Simulation summary

- Mg$_3$Ge [P6$_3$/m]: GGA-PBEsol (remark: doubtful: the k-mesh, or the interpolation on it, may be too coarse) mean density of states in a window of roughly ±0.2 eV centred on E$_F$ 0.384 states/eV per atom
- ScGe2InTe5 [P3m1]: LDA (remark: doubtful) mean density of states in a window of roughly ±0.2 eV centred on E$_F$ 0.149 states/eV per atom